Task: estimate the r2SCAN+rVV10 result for CdTh5Se4 [Cmcm].
Answer: atomic volume 27 Å³/atom

Q: What does r2SCAN give for monoclinic In2CaO2 [Cm, #8]?
A: The ρ_calc is 5.98 g cm⁻³, the energy relative to the most stable decomposition products is 42 meV/atom, the cohesive energy is 4.39 eV per atom and the N(EF) is 0.12 per eV per atom.

Task: estimate the HSE06 result for BaReO3 [C2/m].
Answer: ΔEf -2.2 eV per atom

Task: estimate the r2SCAN result for the (010) face of orthorhombic CoCrThYSi4 [Pmmn, #59].
Answer: γ_surf 1.5 J/m^2

Q: What does r2SCAN give for Fe3Co4B3 [P63mc]?
A: The ρ_calc is 7.80 g cm⁻³, the energy relative to the most stable decomposition products is 93 meV/atom, the cohesive energy is 5.31 eV per atom and the N(EF) is 0.49 per eV per atom.

Q: What does optB88-vdW give for CoNb4SiTe4 [Ibam]?
A: The ΔEf is -0.4 eV per atom.

Q: What does r2SCAN give for Cs2LaF5 [Pnma]?
A: The G is 14 GPa and the E-modulus is 38 GPa.

Q: What does r2SCAN give for rhombohedral ZnFe6 [R-3m, #166]?
A: The maximum magnetic moment on an individual atom is 2.83 μ_B, the magnetization is 2.21 T, the abs(P(EF)) is 55 % and the energy gain of the FM state over the most stable alternative spin configuration is 52 meV per magnetic atom.

Task: estimate the PBEsol+DMFT at 600 K with a fixed double counting, paramagnetic result for Hf2Ti3Co2Pd13 [P4/mmm].
Answer: DMFT bandgap Eg in the PM phase 0.0 eV, DMFT quasiparticle mass enhancement m*/mb 1.59, Sommerfeld coefficient γ per formula unit from DMFT 32.3 mJ/(mol K²), largest unscreened (instantaneous) local moment along one axis within DMFT 1.61 μ_B and largest long-lived local moment along one axis in paramagnetic DMFT 0.50 μ_B

Task: estimate the r2SCAN result for orthorhombic AlScMg3N4 [Pnnm, #58].
Answer: atomic volume 12 Å³/atom

Task: estimate the PBEsol result for tetragonal Zn5AgCo4 [P4/mmm, #123].
Answer: K0 159 GPa

Q: What does r2SCAN+rVV10 give for monoclinic NbScOSe3 [C2/m, #12]?
A: The magnetic moment is 0.0 Bohr magnetons per atom.

Task: estimate the r2SCAN result for Ag2Zn3SiAs4 [Pmma].
Answer: ρ_calc 6.01 g cm⁻³, energy relative to the most stable decomposition products 55 meV/atom, cohesive energy 2.78 eV per atom and N(EF) 0.12 per eV per atom

Q: What does r2SCAN give for trigonal GaAu2Si2 [P-3m1, #164]?
A: The atomic volume is 21 Å³/atom.

Task: estimate the r2SCAN result for orthorhombic Ag3Ge2 [Imma, #74].
Answer: ΔEf 0.0 eV per atom

Task: estimate the r2SCAN result for orthorhombic ZnBaSbTe4 [Cmce, #64].
Answer: magnetic moment 0.0 Bohr magnetons per atom

Task: estimate the r2SCAN result for orthorhombic Ga3Ni5CoGeAs2 [Pmn21, #31] (remark: the magnetic order is undecided).
Answer: magnetic moment 0.0 Bohr magnetons per atom

Q: What does GW (G0W0 from r2SCAN) give for rhombohedral TiAl3Li2Cs3F18 [R3m, #160] (start: r²SCAN)?
A: The computed bandgap is 10.0 eV.

Q: What does r2SCAN give for orthorhombic NbFeAgLiO5 [Pca21, #29]?
A: The magnetic moment is 0.0 Bohr magnetons per atom.

Q: What does r2SCAN+rVV10 give for triclinic Ru2O7S [P-1, #2]?
A: The maximum magnetic moment on an individual atom is 0.70 μ_B and the magnetization is 0.00 T.

Q: What does r2SCAN+rVV10 give for Rh2GeS5 [C2]?
A: The ρ_calc is 4.94 g cm⁻³, the energy relative to the most stable decomposition products is 33 meV/atom and the cohesive energy is 4.41 eV per atom.

Task: estimate the r2SCAN result for α-Rh2As.
Answer: G 80 GPa and E-modulus 213 GPa

Q: What does r2SCAN+rVV10 give for NaCl-type SnSe?
A: The magnetic moment is 0.0 Bohr magnetons per atom.

Task: estimate the r2SCAN+rVV10 result for Ba6Si2OS [P21/c].
Answer: energy relative to the most stable decomposition products 52 meV/atom

Q: What does r2SCAN give for the (331) surface of ScPd2Pb [Fm-3m]?
A: The WF is 4.2 eV.

Q: What does HSE06 give for monoclinic VTiCl4 [P2/c, #13]?
A: The computed bandgap is 2.4 eV.

Task: estimate the r2SCAN+rVV10 result for triclinic WTi2O7 [P1, #1] (no spin).
Answer: ρ_calc 5.20 g cm⁻³ and cohesive energy 6.72 eV per atom

Q: What does r2SCAN give for the (130) surface of SrCdI4 [Cmcm] (remark: perhaps lowered by a distortion)?
A: The γ_surf is 0.1 J/m^2.

Task: estimate the r2SCAN+U result for Lu3GaO6 [Ia-3].
Answer: ρ_calc 8.91 g cm⁻³

Task: estimate the r2SCAN+U result for monoclinic Cd2CuO3 [P21/c, #14].
Answer: G 50 GPa and E-modulus 135 GPa

Task: estimate the r2SCAN result for Y2Fe4AlSi3 [Amm2].
Answer: K0 109 GPa

Q: What does r2SCAN+U give for Sr3VO5 [Pnma]?
A: The atomic volume is 15 Å³/atom.